zinc-blende gallium arsenide, H–N defect pair (Hᵢ–N(As)), net spin 0 μB at charge +1 and 1 μB at charge 0; hybrid DFT (HSE06) (remark: such energies were too low in their lab check); E_abs for electron photoemission to the conduction band from q = 0 (vertical) 0.79 eV; vertical emission energy for radiative capture of a hole by the defect in charge state 0 0.56 eV
thermal ALD of NiSi on Ni/Si-terminated NiSi(010) (axes b < a < c) from Ni(acac)2, then SiCl4, then H2, doses: 10 Pa for 2 s then 100 Pa for 10 s then 100 Pa for 10 s, with 5 s purges, acac: acetylacetonate; a mean-field microkinetic model on optB88-vdW//rev-vdW-DF2 (worse than guessing on published processes) (remark: this model missed its lab check; the precursor already loosens a ligand as it lands; the model has no sink for the precursor's carbon, so any that stays limits growth; saturation is unsure, as dense layers rebuild the surface; no growth of NiSi, with solid SiO2 favoured; that may be false, as this functional puts deposition too far uphill); net growth per cycle (GPC) of Ni at 100 °C 0.00 atoms/nm²; net growth per cycle (GPC) of Si at 100 °C 0.00 atoms/nm²; net growth per cycle (GPC) of Ni at 200 °C 0.00 atoms/nm²; net growth per cycle (GPC) of Si at 200 °C 0.00 atoms/nm²; net growth per cycle (GPC) of Ni at 300 °C 0.00 atoms/nm²; net growth per cycle (GPC) of Si at 300 °C 0.00 atoms/nm²
Ga-Y co-doped wurtzite AlN with 4.17% Ga and 4.17% Y on the cation sites, stress-free, one quasi-random Al44Ga2Y2N48 cell, uniform polarization reversal through the layered hexagonal structure; HSE06 on r2SCAN+rVV10 geometries; computed energy gap (at the transition state) 4.22 eV
hydroxylated anatase TiO₂ (001) facet with 4.7 singly coordinated OH groups per nm², O atom (bonded to C, and to Ti of the surface) of intact adsorbed MeCHO, coverage 0.78 per nm²; PBEsol ΔSCF on r2SCAN+rVV10 geometries (remark: the real surface's full reconstruction is left out; at best metastable, as a reacted form is lower; less sure, as electrons probably drifted into a level that the hole pulls down); binding energy Eb of the oxygen 1s level with respect to the vacuum level of the surface without adsorbates (calibrated to one measured line) 538.34 eV; oxygen 1s core-electron binding energy shift (ΔCEBE) from the same level in the substrate 2.65 eV
amorphous ternary oxide containing gallium and zinc in a mole ratio of 2 to 1, O atom (neighbours Ga at 1.84 Å (which has 3 O), Ga at 1.88 Å (4 O), Ga at 1.93 Å (5 O); 2.86 Å from the defect) at an O vacancy holding one H (charge 0; as H on metal; the missing O was bonded to 2 Ga and 1 Zn; nearest metals Ga at 1.8 Å, Zn at 2.0 Å, Ga at 2.4 Å, Ga at 2.6 Å and Zn at 3.2 Å); DFT (r2SCAN) (remark: not checked against measurements; a learned potential made the glass; it may ionize in a larger cell; this form is never the stable one in HSE06); oxygen-17 isotropic hyperfine coupling (HFC) -43.0 MHz; ¹⁷O hyperfine coupling Axx (smallest-magnitude principal value) -33.5 MHz; principal ¹⁷O hyperfine coupling constant of intermediate magnitude -33.8 MHz; principal ¹⁷O hyperfine coupling constant of largest magnitude -61.6 MHz
amorphous Ru₃₅Zr₆₅ (a-Ru₃₅Zr₆₅), melt-quenched, atoms at rest; PBEsol + Kubo-Greenwood (remark: the same calculation in r2SCAN missed its lab check on glasses; not fully relaxed; a learned potential made the glass); zero-temperature resistivity 140 μΩ-cm
SiO₂(101) (α-cristobalite, 4.9 single silanols/nm²), band of the bend of OH bonded to Si (mixed with the Si-O stretch of OH bonded to Si; motion of the slab's own bonds; 3 modes per cell) at the reacting site before the step O-H* + Hf(OiPr)4 → O-Hf(OiPr)3* + iPrOH, 1.6 nm² cell; r2SCAN+rVV10 (remark: such values missed their lab check in r2SCAN+rVV10); minimum harmonic wavenumber among the band's modes 978 cm⁻¹; harmonic frequency ω of the band's highest-frequency mode 983 cm⁻¹
c-boron nitride, vacancy–Si defect pair (V(B)–Si(B)), charge -1, spin 1/2, about Cs symmetry, nucleus: N with 3 B at 1.52 Å, with the most spin; r2SCAN on HSE06 geometries (remark: in a test radical the isotropic part was over 25% off the all-electron value); isotropic ¹⁴N hfcc 71.1 MHz; ¹⁴N anisotropic hyperfine constant b (A∥ = a + 2b) 36.2 MHz